r2SCAN ΔSCF on r2SCAN+rVV10 geometries run on fluorinated monoclinic HfO2(-111) with a surface F density of 18.3 × 10¹⁴ cm⁻², surface Hf atom (bonded to 4 F and 4 O; 2.3 Å below the adsorbate-free surface's top heavy atom; one of 4 alike) beside intact adsorbed NMe3, surface coverage 0.76 nm⁻² (remark: its lab check passed, but had no case like this; the surface is metastable, as it has a lower form; its calibration, in a metal, may not carry over; a bond of the surface opens; less sure for a transition metal in a compound) finished: Hf 4f7/2 core ionization energy (relative to the vacuum level of the surface with no adsorbate, calibrated using one experimental peak) = 24.80 eV